Calculated properties

rhombohedral Hf2ZrN2 (R3m) by GGA-PBEsol => phonon-limited resistivity at 300 K 98.6 μΩ cm
rhombohedral Ta2RuAl3 (R-3m) by r²SCAN => phonon-limited resistivity at 300 K 52.3 μΩ cm
orthorhombic Ba2NiSi3 (Pmm2) by r²SCAN => phonon-limited resistivity at 300 K 67.0 μΩ cm
Nb6ReAl (Pm-3) by GGA-PBEsol => phonon-limited resistivity at 300 K 41.3 μΩ cm
Cu3Te2 (P-3m1) by GGA-PBEsol => phonon-limited resistivity at 300 K 17.8 μΩ cm
hexagonal TaNbInC (P-6m2) by r²SCAN => phonon-limited resistivity at 300 K 23.4 μΩ cm
hexagonal Ti6Ga2P (P-62m) by r²SCAN => phonon-limited resistivity at 300 K 41.7 μΩ cm
orthorhombic Ti3NbC3N (Amm2) by GGA-PBEsol => phonon-limited resistivity at 300 K 16.3 μΩ cm
orthorhombic IrRh (Pmmn) by GGA-PBEsol => phonon-limited resistivity at 300 K 5.9 μΩ cm
IrGa2 (Immm), on the lattice of IrAl2 by r²SCAN => phonon-limited resistivity at 300 K 39.0 μΩ cm
tetragonal AlTiPt6 (P4/mmm) by GGA-PBEsol => phonon-limited resistivity at 300 K 27.5 μΩ cm
hcp zinc metal (P63/mmc), starting from the Cmcm structure by GGA-PBEsol => phonon-limited resistivity at 300 K 5.5 μΩ cm; vs lab value: resistivity = 6.1 μΩ cm (293 K, commercial zinc, about 0.1% Pb)